At the r2SCAN+D3(BJ) level, ordered TiIrSi0.25Ge0.75 (Pm) (remark: doubtful: it includes the strain energy of another functional's geometry) shows an energy of formation of -0.88 eV/atom.
At the hybrid DFT (HSE06) level, Al on the Hg site (AlHg) in ordered Mg0.5Hg0.25Zn0.25Te (P-4m2) (1 in every 4 substituted) shows a calculated widest gap near the Fermi level of 1.749 eV and a calculated gap between filled and empty levels of 0.000 eV.
According to HISS, a film, in (11-20) orientation, of BaMoF6 (thickness ≈ 11 Å, indices referred to the ordered cell) has an ionization energy of 7.73 eV.
At the hybrid DFT (HSE06) level, a NaCdSbS3(110) slab (C2/c) (8.5 Å thick film) shows a calculated band gap of 1.27 eV.
At the r2SCAN+rVV10 level, Pb substituting for Tl in HCuTlSeO5 (P21/m) (1 in 4) (remark: not the ground state) shows a net spin moment of the cell of 3 μB and a largest spin moment on one atom of 0.633 μB.
At the PET-OMAD-S (machine-learned potential) level, silver aluminum disulfide (P3m1) shows a bulk modulus of 85 GPa.
At the MACE-MPA-0 (machine-learned potential) level, Re on the Mo site (ReMo) in TiWMo2Co12 (P-6m2) (1 in every 6 substituted) shows a substitution energy of 0.06 eV.
According to hybrid DFT (HSE06), a film, in (11-20) orientation, of Pt2NiAg (~8 Å thick, outermost Ag replaced by Zn) has a net moment of 0.45 μB/atom.
According to hybrid DFT (HSE06), an YNiGe2(001) slab (Cmcm) (8.3 Å thick film) has a density of states within about 0.2 eV of the Fermi level of 0.306 states/eV per atom.
At the HSE12+SOC level, a sheet of ZnSbI (Cmcm) (2 layers) shows a calculated band gap of 1.51 eV.
According to hybrid DFT (HSE06), Ga6Al9AsP11Sb3 (C2) has a lattice constant a of 5.620 Å, a lattice constant b of 28.09 Å and a lattice constant c of 8.886 Å.
At the SevenNet-0 (machine-learned potential) level, Mo4Co3Ir (Pmm2) shows an energy of mixing from MoIr and MoCo in the Pmma structure of 19.64 meV/atom.